Task: estimate the r2SCAN+rVV10 result for a slab model of the orthorhombic Pca21 ZrO$_{2}$ (111) surface (free-standing, 2 cation layers) (polar axis c, with 4 H2O taken up on each face per 46 Å² cell) (remark: this method missed its lab check; includes the effect of the field from its faces' net charge).
Answer: mean H$_{2}$O uptake energy per molecule, relative to the adsorbate-free film (negative if downhill) -1.235 eV

Q: What does one-shot HSE06 on r2SCAN+rVV10 orbitals and geometries give for a cubic-derived (Fm-3m) HfO$_{2}$ (110) film with 8 layers of metal ions and vacuum on both sides (with 2 H2O taken up on each face per 36 Å² cell) (remark: the same calculation in r2SCAN+rVV10 missed its lab check; the film left that phase as it relaxed, and what it became depends on the search; rough, as the bare film leaves this phase)?
A: The mean H$_{2}$O uptake energy per molecule, relative to the adsorbate-free film (negative if downhill) is -1.807 eV.